ordered Mg0.25Zn0.75Se (space group #215), Cr(Mg) defect, ordered alloy by DD-RSH-CAM (remark: less sure for a partly filled d or f shell; this method missed its lab check) → ε(+1/0) − E_v 0.52 eV, donor ionization energy (+1/0) 2.85 eV, acceptor ionization energy (0/−1) 3.06 eV, E_c − ε(0/−1) 0.31 eV
ordered Ga0.25Al0.75P (space group #215), Si(i) defect, ordered alloy by G0W0 from r2SCAN + r2SCAN relaxation energies (remark: a lower state may be missing; a charge may not be stable; not converged with the cell's size; not checked against measurements) → acceptor ionization energy (0/−1) 2.45 eV